Calculated properties

Calculations on a (10-10) slab of Pt2B (space group P6_3/mmc) (7.6 Å thick layer) with PBE yield a surface energy of 1.15 J/m².

With PBEsol, we obtain for a sheet of In6Te3SeS2 (remark: doubtful) an ionization energy of 5.59 eV.

With PET-OMat-S (machine-learned potential), we obtain for a neutral N_i center in zeta-Nb4C3 (Nb-rich environment, 28 atoms per supercell) a formation energy of -2.24 eV.

Calculations on the (010) surface of Li4Cl3Br (space group C2/m) (3.6 Å film) with PBE yield an ionization energy of 7.03 eV.

Calculations on a Nb_Zr center in ZrTiSi4 (space group F222) (sublattice concentration 1/6) with PET-OMAD-S (machine-learned potential) yield a substitution energy of -0.26 eV.

With rSCAN, we obtain for a Sn_In center (site 1 of 5) in In5AlN6 (space group P3m1) (sublattice concentration 1/15) (remark: doubtful: it includes the strain energy of another functional's geometry) a substitution energy of 0.47 eV.

Calculations on Pb5Se4Te (space group R-3m) with LDA (remark: doubtful: the gap is so narrow that the bands may be inverted) yield an electron effective mass of 0.10 electron masses.

Calculations on a neutral Se_S center (next to 1 Hg and 3 Zn) in Hg2Zn3S4Se (space group Cm) (pure-element reservoirs, 30-atom supercell) with r²SCAN yield a formation energy of 0.11 eV.

Calculations on Pt4AlGa7 (space group P-43m) with r²SCAN yield a volume of 17.3 Å³ per atom.

With PBE, we obtain for a Sb_Ge center (site 2 of 4) in Si2GeN4 (space group P1) (sublattice concentration 1/4) a substitution energy of 3.96 eV.

Calculations on TiCu2Al (space group P4mm) with PW91 yield a density of states within about 0.2 eV of the Fermi level of 0.652 states/eV per atom and a mean Fermi velocity of 3.599 10⁵ m/s.

Calculations on a (110) slab of L10 MnGa (11.3 Å thick layer) with PBEsol yield a magnetic moment of 1.29 μB per atom.

Calculations on In7Sb7S7P2Te12 (space group R3) (far configuration) with rVV10 yield a calculated gap between filled and empty levels of 0.000 eV.

With PBE, we obtain for Mg substituting for In in ScInSi2O7 (space group C2) (1 in 4) a net spin moment of the cell of 1 μB and a largest spin moment on one atom of 0.109 μB.

Calculations on a Si_Sb center in Mg6GaSb (space group Pmm2) (sublattice concentration 1/4) with PBE yield a density of states within about 0.4 eV of the Fermi level of 0.422 states/eV per atom.

Calculations on a neutral V_Zn center (site 2 of 2) in MgCd2Zn3O6 (space group C222) (24 atoms/cell) with HSEsol (remark: doubtful) yield a calculated widest gap near the Fermi level of 1.063 eV.